DFT results

BaMg2As2O8 in R-3, No. 148, conduction electrons by HSE06 + spin-orbit coupling → Seebeck coefficient at 300 K (doping 1e+18 per cm³) -386 μV/K, Seebeck coefficient at 300 K (doping 1e+19 per cm³) -197 μV/K, Seebeck coefficient at 300 K (doping 1e+20 per cm³) -61 μV/K
NbScS4 in C2/m, No. 12, conduction electrons by HSE06 + spin-orbit coupling → Seebeck coefficient at 300 K (doping 1e+18 per cm³) -423 μV/K, Seebeck coefficient at 300 K (doping 1e+19 per cm³) -242 μV/K, Seebeck coefficient at 300 K (doping 1e+20 per cm³) -115 μV/K, Seebeck coefficient at 300 K (doping 1e+21 per cm³) -40 μV/K
Ca3Si2O7 (tricalcium disilicate) in Ima2, No. 46, mobile holes (h⁺) by HSE06 + spin-orbit coupling (remark: The holes are so heavy that they may hop rather than move in bands, which the calculation assumes) → Seebeck coefficient at 300 K (doping 1e+18 per cm³) 736 μV/K, Seebeck coefficient at 300 K (doping 1e+19 per cm³) 538 μV/K, Seebeck coefficient at 300 K (doping 1e+20 per cm³) 340 μV/K, Seebeck coefficient at 300 K (doping 1e+21 per cm³) 150 μV/K
HfSnP2O8 in C2/m, No. 12, mobile holes (h⁺) by r²SCAN + spin-orbit coupling → Seebeck coefficient at 300 K (doping 1e+18 per cm³) 628 μV/K, Seebeck coefficient at 300 K (doping 1e+19 per cm³) 431 μV/K, Seebeck coefficient at 300 K (doping 1e+20 per cm³) 241 μV/K, Seebeck coefficient at 300 K (doping 1e+21 per cm³) 95 μV/K
KSb2 in C2/m, No. 12, mobile holes (h⁺) by r²SCAN + spin-orbit coupling (remark: The undoped crystal's own electrons and holes change the coefficient by 10 μV/K or more up to 10¹⁹ per cm³ at 600 K and up to 10²⁰ at 900 K, and the second set's often at heavier doping and lower temperature too. Those values, of which some even have their sign reversed, hang on the gap, and on giving electrons and holes the same relaxation time. r2SCAN usually makes a gap too narrow. HSE06 gives these bands a gap of 0.64 eV) → Seebeck coefficient at 300 K (doping 1e+18 per cm³) 606 μV/K, Seebeck coefficient at 300 K (doping 1e+19 per cm³) 408 μV/K, Seebeck coefficient at 300 K (doping 1e+20 per cm³) 214 μV/K, Seebeck coefficient at 300 K (doping 1e+21 per cm³) 45 μV/K
TaSbO4 in Pnna, No. 52, mobile holes (h⁺) by r²SCAN + spin-orbit coupling → Seebeck coefficient at 300 K (doping 1e+18 per cm³) 698 μV/K, Seebeck coefficient at 300 K (doping 1e+19 per cm³) 499 μV/K, Seebeck coefficient at 300 K (doping 1e+20 per cm³) 302 μV/K, Seebeck coefficient at 300 K (doping 1e+21 per cm³) 117 μV/K
Pt3Mg2O8 in C2/m, No. 12, conduction electrons by HSE06 + spin-orbit coupling → Seebeck coefficient at 300 K (doping 1e+18 per cm³) -667 μV/K, Seebeck coefficient at 300 K (doping 1e+19 per cm³) -469 μV/K, Seebeck coefficient at 300 K (doping 1e+20 per cm³) -277 μV/K, Seebeck coefficient at 300 K (doping 1e+21 per cm³) -109 μV/K
Ba3W2O9 in R-3m, electrons by HSE06 + spin-orbit coupling → Seebeck coefficient at 300 K (doping 1e+18 per cm³) -510 μV/K, Seebeck coefficient at 300 K (doping 1e+19 per cm³) -315 μV/K, Seebeck coefficient at 300 K (doping 1e+20 per cm³) -142 μV/K, Seebeck coefficient at 300 K (doping 1e+21 per cm³) -36 μV/K
AgCu2PS4 in I-42m, holes by r²SCAN + spin-orbit coupling → Seebeck coefficient at 300 K (doping 1e+18 per cm³) 679 μV/K, Seebeck coefficient at 300 K (doping 1e+19 per cm³) 483 μV/K, Seebeck coefficient at 300 K (doping 1e+20 per cm³) 299 μV/K, Seebeck coefficient at 300 K (doping 1e+21 per cm³) 144 μV/K
foordite tin niobate, mobile holes (h⁺) by HSE06 + spin-orbit coupling → Seebeck coefficient at 300 K (doping 1e+18 per cm³) 539 μV/K, Seebeck coefficient at 300 K (doping 1e+19 per cm³) 342 μV/K, Seebeck coefficient at 300 K (doping 1e+20 per cm³) 156 μV/K, Seebeck coefficient at 300 K (doping 1e+21 per cm³) 36 μV/K
Ca6Se5S in C2/m, No. 12, conduction electrons by HSE06 + spin-orbit coupling → Seebeck coefficient at 300 K (doping 1e+18 per cm³) -488 μV/K, Seebeck coefficient at 300 K (doping 1e+19 per cm³) -293 μV/K, Seebeck coefficient at 300 K (doping 1e+20 per cm³) -120 μV/K, Seebeck coefficient at 300 K (doping 1e+21 per cm³) -28 μV/K
ordered Ga0.5Al0.5Sb in R3m, No. 160, conduction electrons by r²SCAN + spin-orbit coupling (remark: The undoped crystal's own electrons and holes change the coefficient by 10 μV/K or more up to 10¹⁸ per cm³ at 900 K, and the second set's often at heavier doping and lower temperature too. Those values hang on the gap, and on giving electrons and holes the same relaxation time. r2SCAN usually makes a gap too narrow. HSE06 gives these bands a gap of 0.81 eV) → Seebeck coefficient at 300 K (doping 1e+18 per cm³) -167 μV/K, Seebeck coefficient at 300 K (doping 1e+19 per cm³) -79 μV/K, Seebeck coefficient at 300 K (doping 1e+20 per cm³) -70 μV/K